Within r2SCAN-L, AgCuSi₂Y (space group I4̄m2) is found to have a near-Fermi-level density of states (DOS, window half-width ≈ 0.2 eV) of 0.209 states/eV per atom.

Within r2SCAN+SOC, TiVTa6 (space group P4/mmm) is found to have a near-Fermi-level density of states (DOS, window half-width ≈ 0.2 eV) of 1.537 states/eV per atom.

Within HISS, B₂FeIrSr (space group I4̄m2) is found to have a near-Fermi-level density of states (DOS, window half-width ≈ 0.2 eV) of 0.247 states/eV per atom, a spin polarization near the Fermi level of 84.99 % and a maximum atom-resolved spin moment of 2.662 Bohr magnetons.

CdHf₃N₄ (space group Pm3̄m) was studied in DFT-HSE06, where its near-Fermi-level density of states (DOS, window half-width ≈ 0.2 eV) equals 0.128 states/eV per atom.

PtGeSi (space group F-43m) was studied in HSEsol, where its near-Fermi-level density of states (DOS, window half-width ≈ 0.2 eV) equals 0.311 states/eV per atom and its average Fermi velocity equals 11.03 10⁵ m/s.

Within DFT-r2SCAN, LaIr3Pt2 (space group P6/mmm) is found to have a near-Fermi-level density of states (DOS, window half-width ≈ 0.2 eV) of 0.785 states/eV per atom, a modulus of rigidity (Hill average) of 96.89 GPa, a VRH Young's modulus of 254.3 GPa, a C11 of 327.2 GPa, a C12 of 171.6 GPa and a C13 of 152.0 GPa.

LaCuN (space group P4/nmm) was studied in optPBE-vdW, where its near-Fermi-level density of states (DOS, window half-width ≈ 0.2 eV) equals 0.332 states/eV per atom.

Within DFT-r2SCAN, C₄HfNb₃ (space group Cmmm) is found to have a near-Fermi-level density of states (DOS, window half-width ≈ 0.2 eV) of 0.340 states/eV per atom.